According to r2SCAN+rVV10, a surface O atom (bonded to 3 Hf, and to Zr of the adsorbate; 0.4 Å below the adsorbate-free surface's top heavy atom) beside intact adsorbed ZrCp(NMe2)3 on bare m-HfO₂(-111) surface (θ = 0.76 nm⁻²) has a shortest O–Hf bond length of 2.19 Å, a longest O–Hf bond of 2.32 Å and an O–Zr(ads) bond length of 2.52 Å.